With transition-state theory on RPBE//r²SCAN+rVV10, we obtain for the reaction O-H* + AsCl3 → O-AsCl2* + HCl (first ligand exchange) on low-cristobalite SiO2(101) carrying 4.9 single (Q³) SiOH groups per 100 Å² (1.63 nm² cell) (remark: r2SCAN+rVV10 missed its lab check on barriers) a common logarithm of the reaction rate in s⁻¹ per open site under 1 Torr of reactant gas at 100 °C of -16.0, a common logarithm of the reaction rate in s⁻¹ per open site under 1 Torr of reactant gas at 200 °C of -12.6, a common logarithm of the reaction rate in s⁻¹ per open site under 1 Torr of reactant gas at 300 °C of -10.3 and a common logarithm of the reaction rate in s⁻¹ per open site under 1 Torr of reactant gas at 400 °C of -8.7. Calculations on a Zn atom (bonded to 4 O; 2.15 Å from the defect) at an O vacancy (charge +2; the missing O was bonded to 5 Zn; nearest metals Zn at 2.0 Å, Zn at 2.1 Å, Zn at 2.1 Å, Zn at 2.5 Å and Zn at 2.5 Å) in amorphous In-Zn mixed oxide with a molar In-to-Zn ratio of 1:2 with r²SCAN (remark: not checked against measurements; a learned potential made the glass; includes a lasting rearrangement of the glass; without the cell's charged background, about 0.2 eV higher per unit of positive charge; with the core hole its sign may differ) yield an initial-state zinc 1s core-electron binding energy minus its mean value in the film without defects of 0.07 eV and a defect-induced initial-state shift in the Zn 1s binding energy of the same atom of -0.04 eV. Calculations on In on Hf's site next to Nb on Hf's site in monoclinic HfO2 (P21/c) (charge -1, spin 1/2, about C1 symmetry, nucleus: O with 1 Nb at 1.94 Å, 1 Hf at 2.10 Å and 1 In at 2.13 Å, 1.94 Å from the atom with the most spin) with r²SCAN on HSE06 geometries (remark: the sign means little, as η is near 1) yield a nuclear quadrupole coupling constant of ¹⁷O of -1.35 MHz. Calculations on a vacancy of As next to interstitial H in zinc-blende GaAs (F-43m) (net spin 1 μB at charge +1 and 0 μB at charge 0) with HSE06 (remark: one charge is never the lowest (negative U); such values missed their lab check) yield a lattice relaxation energy in charge state 0, starting from the relaxed structure of charge state +1 of 0.79 eV. With r²SCAN+rVV10, we obtain for Re_3 cluster supported on a WS2 monolayer (remark: this method missed its lab check; reactions weren't searched for, so a lower one may exist) an energy of the surface-bond-breaking configuration relative to the lowest-energy intact configuration of -0.54 eV. Calculations on ZnCl2 adsorbed on Ru(0001) precovered with 15.7 Zn per nm² (1.02 nm² cell) with optB88-vdW//rev-vdW-DF2 (remark: the same calculation in rev-vdW-DF2 missed its lab check on clean surfaces; an adsorbed state may be short-lived) yield an E_ads − E_ads(clean surface), positive if weaker of 0.97 eV. With rev-vdW-DF2//r²SCAN+rVV10, we obtain for the reaction N-H* + MoO2Cl2 → N-MoO2Cl* + HCl (first ligand exchange) on TaN(0001) (θ phase), NH-terminated with every next-layer N site filled by NH (0.89 nm² cell) (remark: r2SCAN+rVV10 missed its lab check on barriers; a higher saddle may lie on the way; a lower path may exist; a structure isn't fully relaxed; its electronic state is in doubt) an Ea from the adsorbed state of 1.06 eV and an energy barrier of the reverse surface reaction, from adsorbed products of 1.64 eV. Calculations on a Ga atom (bonded to 4 O; 3.86 Å from the defect) at an O vacancy holding one H (charge +1; as H on metal; the missing O was bonded to 1 In and 2 Ga; nearest metals Ga at 1.8 Å, Ga at 1.9 Å, In at 2.1 Å, Ga at 3.0 Å and Ga at 3.3 Å) in amorphous In-Ga oxide (In:Ga = 1:2) with r²SCAN (remark: not checked against measurements; a learned potential made the glass; without the cell's charged background, about 0.2 eV higher per unit of positive charge; with the core hole its sign may differ) yield an initial-state gallium 1s core-electron binding energy minus its mean value in the film without defects of 0.33 eV and a defect-induced initial-state shift in the Ga 1s binding energy of the same atom of -0.02 eV. Calculations on the reaction Co* + 2 Cl* + CH3OH(g) → CoCl(OCH3)(g) + HCl(g) at the added Co atom (originally bonded to 4 Cl) on CoCl2(10-14) with an extra CoCl2 formula unit (1.49 nm² cell) with rev-vdW-DF2//r²SCAN+rVV10 (remark: r2SCAN+rVV10 missed its lab check on which materials etch; its electronic state is in doubt) yield an overall reaction energy per atom removed of 1.77 eV. With r²SCAN, we obtain for Zn2SnO4 (P4122) with Sb/(Sb+Zn) = 3.12% (7.7×10²⁰ cm⁻³) (periodic array of neutral dopants, site beside 4 O, at the undoped r2SCAN lattice, site symmetry 2, no spin-orbit coupling) (remark: not checked against measurements; the Fermi level is uncertain) an EF − EC of 0.737 eV. With TASK on r²SCAN geometries, we obtain for chlorine-doped CdTe (F-43m) with a dopant concentration of 9.0×10²⁰ atoms/cm³ (6.25% of the tellurium replaced) (periodic array of neutral dopants, at the undoped r2SCAN+rVV10 lattice, no spin-orbit coupling) (remark: the same calculation in HSE06 missed its lab check) a calculated ΔEg on doping (host-like band edges) of -0.154 eV. Calculations on a complex of a monovacancy and Sn at a substitutional site in cubic diamond (carbon) (charge -1, spin 1/2, about C2h symmetry, nucleus: C with 4 C at 1.51 to 1.55 Å, 1.51 Å from the atom with the most spin, mean of 4 alike) with PBEsol on HSE06 geometries (remark: not a gapped ground state in this method) yield an isotropic ¹³C hyperfine coupling constant of -4.51 MHz, an anisotropic ¹³C HFC A_aniso (A∥ = A_iso + 2A_aniso) of 0.49 MHz and an integrated spin magnetization in the atom's Voronoi volume of 0.001 electrons. Calculations on sulfur-doped GaP (F-43m) with a dopant concentration of 7.7×10²⁰ atoms/cm³ (3.12% of the phosphorus replaced) (periodic array of neutral dopants, at the undoped r2SCAN lattice, no spin-orbit coupling) with LAK on r²SCAN geometries (remark: the same calculation in HSE06 missed its lab check; the sampled k-points may miss some valleys) yield an electron optical mass in the jellium-doped pure host at equal carrier density of 0.443 m_e and an unscreened ħω_p (undoped host, same electron count, jellium background) of 1.55 eV. Calculations on decohesion between adjacent (110) planes in cubic calcium oxide (Fm-3m) with r²SCAN (remark: this method missed its lab check; leaves out plastic flow and lattice trapping) yield a Griffith fracture toughness K_Ic (min. over crack front orientations) of 0.72 MPa m^0.5 and an ideally brittle (Griffith) mode I toughness, maximised over crack front orientation of 0.73 MPa m^0.5. With HSE06, we obtain for a near-interface C dangling bond with three Si neighbours in SiO2 on the polar 4H-SiC surfaces (0.8 Å into the 4H-SiC from interface 2, the C face, (000-1), of 4H-SiC against SiO2, total charge 0, reaction: C-H → bare C + H on a nearby anion) (remark: one path at one site in one model; this method missed its lab check) a ΔE‡ (forward) of 2.62 eV. Calculations on the band of the C-C stretch of CH bonded to two C and Ru (mixed with the bend of CH bonded to two C and Ru; the higher in wavenumber of 2 such; 2 modes per cell) at the reacting site after the step RuCp2 → Ru(C5H5)* + C5H5* on bare Ta(110) (1.2 nm² cell) with r²SCAN+rVV10 (remark: the product may have lower forms) yield an average length of the stretching bonds of 1.423 Å, a Cartesian harmonic force constant k coupling the two atoms along their bond of 27.8 eV/Å² and a relative contribution of the named vibration to the band of 79 %. With r²SCAN + harmonic transition-state theory, we obtain for P migration by the interstitial mechanism in WC (P-6m2) (at rest P takes a site of C and pushes that atom out, in the fastest direction, within the (001) plane, under 1 bar each of PH3 and H2, as if the solution stayed dilute and no compound formed) (remark: not checked against measurements; the small cell strains the interstitial, raising its energy; the small cell strains the saddle, raising its energy; the barrier within one plane is at rougher settings; one saddle of the network is mostly a move of host atoms, with an assumed prefactor; one hop wasn't confirmed by a DFT saddle, so a barrier may be higher) a log₁₀[Φ/(atoms m⁻¹ s⁻¹)] at 100 °C of -88.8, a log₁₀[Φ/(atoms m⁻¹ s⁻¹)] at 400 °C of -39.1 and a log₁₀[Φ/(atoms m⁻¹ s⁻¹)] at 800 °C of -16.0. Calculations on the reaction WOCl4* → WCl4* + O* on Si-terminated tetragonal WSi2(112) precovered with 12.1 O per nm² (1.24 nm² cell) with harmonic transition-state theory on RPBE//rev-vdW-DF2 (remark: the surface itself rearranges; it may split as it lands; the barrier may be far too high, as the path may not begin at the reactant's lowest pose; the layer rearranges into a higher form than its reference, and a lower one may exist; may include a further rebuilding of the surface; may be too fast, as any rise to the separated fragments isn't counted) yield a log10(kf/s⁻¹) at 200 °C of -22.7, a log10(kf/s⁻¹) at 300 °C of -16.8 and a log10(kf/s⁻¹) at 400 °C of -12.6. Calculations on a Ru monomer at a close-packed step on Pd(100) with transition-state theory on r²SCAN+rVV10 with PBEsol's prefactor (remark: this method missed its lab check on barriers; the adatom is metastable, as it's lower once it enters or rearranges the surface; the slab's magnetism may be an artefact) yield a hopping rate per path for step descent at 25 °C of 2.6e-13 s⁻¹, a hopping rate per path for step descent at 100 °C of 2.9e-08 s⁻¹, a hopping rate per path for step descent at 250 °C of 0.016 s⁻¹ and a hopping rate per path for step descent at 400 °C of 25 s⁻¹. Calculations on a Cr-for-Al substitution in aluminum nitride (neutral, 3 unpaired electrons, 1e20 defects/cm³, averaged over directions) with PBEsol (partly with r²SCAN force constants) + T-matrix and Boltzmann transport (remark: the same calculation in r2SCAN missed its lab check; leaves out scattering by the defect's spin or reorientation; from a small supercell, whose images affect the defect strongly; the force constants are rough; sensitive to a small gap between the defect's levels) yield a relative lowering of the 300 K lattice thermal conductivity of 62 % and an excess thermal resistivity at 300 K of 5.2 m K/kW. With HSE06, we obtain for a complex of S at a substitutional site and Al at a substitutional site in germanium (in its lowest form at each charge) a (0/-1) charge transition level above the VBM at -1.5% hydrostatic volume change of 0.624 eV, a (0/-1) charge transition level above the VBM at +1.5% hydrostatic volume change of 0.646 eV, a thermodynamic transition level 0/-1 above the valence band edge for -2% biaxial strain on (001), in the most stable defect orientation of 0.468 eV, a CTL (0/-1) from the valence band edge at -1% strain, [110] uniaxial loading, most favourable orientation of 0.543 eV and a CTL (0/-1) from the valence band edge at +1% strain, [110] uniaxial loading, most favourable orientation of 0.570 eV. With HSE06 + one-dimensional multiphonon theory, we obtain for a complex of the H interstitial and the In vacancy in monoclinic IGZO (P2/m) (with its cations ordered, on the In site with 6 O neighbours at a mean 2.19 Å, net spin 1 μB at charge -1 and 0 μB at charge -2) (remark: such values missed their lab check badly, and real capture can be far faster) a σn (direct multiphonon, 300 K, q = -1) of 2.4e-18 cm², a σn (direct multiphonon, 150 K, q = -1) of 4.5e-19 cm², a σn (direct multiphonon, 450 K, q = -1) of 5.4e-18 cm², an electron trapping coefficient at 300 K via direct multiphonon emission, trap charge state -1 prior to capture of 5.7e-11 cm³/s and an apparent activation energy for thermally activated electron capture, from σn(T) near 300 K, capture at charge -1 of 0.06 eV. With RPBE//rev-vdW-DF2, we obtain for atomic Ni adsorbed on Si-terminated NiSi2(111) precovered with 5.2 Cl per nm² (1.15 nm² cell) (remark: the same calculation in rev-vdW-DF2 missed its lab check on clean surfaces) a ΔE_form vs. Ni(s) of -0.60 eV and an E_ads − E_ads(clean surface), positive if weaker of -0.20 eV. Calculations on gaseous In(OH)2 (name: dihydroxoindium) with binary-encounter-Bethe (BEB) theory on Hartree-Fock orbitals with an ωB97M-V threshold (remark: this method missed its lab check) yield a peak electron-impact TICS of 7.48 Å². Calculations on Ge in place of one Ti atom in the top plane of the Si/Ti-terminated C54-TiSi2(131) surface (axes a < b < c) with BEEF-vdW on rescaled rev-vdW-DF2 geometries (remark: the same calculation in rev-vdW-DF2 missed its lab check on pure metals) yield an energy to replace one titanium atom with germanium using the elemental solids as reservoirs of 1.23 eV and a solute segregation energy (zero at the corresponding site 4.6 Å deep, negative where this site is more stable) of -2.83 eV. With r²SCAN+rVV10, we obtain for an unsupported (001) nanosheet comprising 6 cationic layers of m-ZrO2 (P21/c) (2×1 cell, bare, doped with 2 Al for Zr and 1 O vacancy per 54 Å² cell, dopants in the second cation layer) (remark: not checked against measurements) an E_sol(Al) w.r.t. α-Al₂O₃ and monoclinic ZrO2 of 0.802 eV per Al and a change in vacuum-level offset upon doping (face nearer the dopants minus far face) of 0.49 eV. With r²SCAN, we obtain for an In atom (bonded to 5 O; 1.96 Å from the defect) at an O vacancy (charge +2; the missing O was bonded to 4 In; nearest metals In at 2.0 Å, In at 2.3 Å, In at 2.3 Å, In at 2.4 Å and Ga at 3.8 Å) in amorphous InGaZnO_x (In/Ga/Zn molar ratio 2/3/1) (remark: such values missed their lab check, which had only other elements; a learned potential made the glass; includes a lasting rearrangement of the glass; the sign means little, as η is near 1) a ¹¹⁵In nuclear quadrupole coupling constant (C_Q) of -143 MHz and an electric field gradient asymmetry parameter of 0.99. With HISS, we obtain for a complex of the H interstitial and a Ti-for-Si substitution in beta-silicon nitride (net spin 1 μB at charge 0 and 0 μB at charge -1, in a metastable form at charge -1) (remark: a lower electronic state was found; such values missed their lab check) an Eem for electron capture at q = 0 (vertical, if radiative) of 0.18 eV, a vertical optical transition energy for electron ionization at q = -1 of 1.96 eV, a classical (Franck-Condon) emission energy for radiative hole capture at charge -1 of 4.66 eV and a vertical valence-band-to-defect transition energy, initial charge 0 of 6.44 eV. Calculations on an ordered monolayer of the phosphonic acid C8H19O3P (R-PO(OH)2 → RPO3H* + H*, R = octyl, H* on a surface anion) on bare (100)-oriented MgO surface with optB88-vdW on rev-vdW-DF2 geometries (remark: this kind of calculation missed its lab check; at one density or more, protons moved, so the layer isn't quite the equation's product; at one density or more, the molecules pull a cation off the surface, and may etch it) yield a surface coverage that minimizes the energy per molecule (out of 3.25, 3.79 and 4.55) of 4.55 molecules/nm². Calculations on Mg at the coincidence-lattice interface between Ir(111) and Si-terminated 3C-SiC(111) (substituting on the most compressed Ir site, one solute atom per 0.77 nm², matched at 4:3 surface cells, rotated by 30°, SiC strained by 1.9% and 1.9%) with r²SCAN (remark: not checked against measurements; an idealized interface, with no sites tried inside the SiC) yield a segregation energy relative to a substitutional site in bulk Ir (negative = favorable segregation) of 0.00 eV. With HSE06, we obtain for a Bi-for-Se substitution in tetragonal ordered Mg0.5Zn0.5Se (P-4m2) (an ordered alloy) a shortest Bi–Se bond length, q = +3 of 2.76 Å, a Bi displacement from the ideal lattice site, charge state +3 of 1.19 Å, a shortest Bi–Zn bond length, q = +1 of 2.68 Å, a Bi displacement from the ideal lattice site, charge state +1 of 0.49 Å, a shortest Bi–Zn bond length, q = -1 of 2.56 Å and a Bi displacement from the ideal lattice site, charge state -1 of 0.10 Å. With PBE0-D3(BJ)/SMD//B3LYP-D4, we obtain for rupture of the Si-N bond between SiF2 and NH in ring SiF2NH(SiH2NH)3 (cluster model of silicon nitride) by HF with H3O⁺ in water (3 further explicit waters, etchant at 1 mol/L, its parts already together, an alternative to the lowest path found, associative path) (remark: this method missed its lab check; ωB97M-V's Si-N barriers are far below those from measured etch rates) a Δ‡G at 25 °C (greatest increase from the reactants or any preceding local minimum) of 49.3 kJ mol⁻¹.